Task: estimate the PBEsol result for CsSbSeTe [R3m].
Answer: enthalpy of formation -0.60 eV/atom

Q: What does revTPSS give for tetragonal ZrNb₂Mn [P4/mmm] (remark: doubtful: it includes the strain energy of another functional's geometry)?
A: The enthalpy of formation is 0.04 eV/atom.